First-principles data

Q: What does r2SCAN+D3(BJ) give for W2S3Se (Cm) (+1.2% biaxial strain in the (100) plane)?
A: The volume per atom is 19.0 Å³/atom.

Q: What does AM05 give for AgRu (Pm-3m)?
A: The volume per atom is 15.0 Å³/atom.

Task: estimate the r2SCAN meta-GGA result for monoclinic Rh-Ni-Cu compound RhNi₂Cu₅ (C2/m).
Answer: volume per atom 11.5 Å³/atom

Q: What does PET-OMat-S (machine-learned potential) give for Sc2Rh4ZnGe (R-3m)?
A: The volume per atom is 15.1 Å³/atom.